According to r2SCAN meta-GGA, tetragonal MgRu2Sn2(100) in P4/mbm, tetragonal (slab thickness = 3.7 Å) has a mean distance to the closest neighbouring atom of 2.619 angstrom, a height difference between the highest and lowest nuclei in the film of 3.215 angstrom and a shortest interatomic contact of 2.396 angstrom.
According to PET-MAD-S 1.6 (machine-learned potential), the (001) surface of Rh2B in Pnnm (9.4 Å film) has a surface energy σ of 2.67 J m⁻².
At the r2SCAN meta-GGA level, the (010) surface of SrY2Ni4Ga2 in C2/m (6.1 Å film) shows a theoretical E_gap of 0.00 eV.
According to r²SCAN+D3(BJ), monoclinic Se4Ta3Te2 in Cm, monoclinic has an average bond length from Te to its 3 closest atoms of 2.815 angstrom and an average bond length from Se to its 3 closest atoms of 2.599 angstrom.
At the rev-vdW-DF2 level, a neutral Pt antisite on the Mo site in tetragonal Mo2PtRh in P4/mmm, tetragonal (supercell of 32 atoms) shows a N(E) within ~0.4 eV of E_F of 0.808 states/eV per atom.
According to r2SCAN meta-GGA, tetragonal Ge7Rh5 in I4mm, tetragonal has an a of 8.004 angstrom and a c-axis length of 6.069 angstrom.
According to r2SCAN meta-GGA, trigonal Pd2PtTe6 in P-3m1, trigonal has an a of 4.070 angstrom and a c-axis length of 15.82 angstrom.
At the r2SCAN meta-GGA level, Ge substituting for Ga in AgCd2GaSe4 in I-42m (1 in 5) (remark: doubtful) shows a substitution energy E_sub of 1.83 eV.